First-principles data

Compound  System  Theory  Remark  Specific resistance added to the clean boundary's [fΩ m²]  Specific resistance [fΩ m²]  Mean electron reflection probability [%]  Landauer conductance per area [×10¹⁵ S/m²]
Ti at the Σ5 (001) twist grain boundary in fcc Ir  substituting for Ir, 2.71 solute atoms per nm²  r2SCAN + Landauer transport  this method missed its lab check on pure metals' clean boundaries; may not be converged  0.164  0.768  60.9  0.7929
substitutional Al on Ti sites at the (101) twin boundary in C54 TiSi2  solute coverage 2.49 nm⁻², axes a < b < c  PBEsol + Landauer transport  the same calculation in r2SCAN missed its lab check on pure metals' clean boundaries; may not be converged  0.404  1.37  46.9  0.3415